First-principles data

Within r2SCAN with the RPA's correction, a neutral tungsten-site vacancy (V_W) in hexagonal tungsten carbide [P-6m2] is found to have a RPA-corrected E_vac (least electronegative species) of 6.90 eV.